Computed values

## brownmillerite barium indate, P_O (site 2 of 3), site fraction 1/20
LDA results
total spin magnetic moment of the cell: 1 μB
largest atomic spin magnetic moment: 0.600 μB

## orthorhombic perovskite ytterbium chromite, neutral Li_i, 40 atoms/cell
TASK results
remark: 4f levels left out; 4f moments left out
total spin magnetic moment of the cell: 25 μB
largest atomic spin magnetic moment: 3.118 μB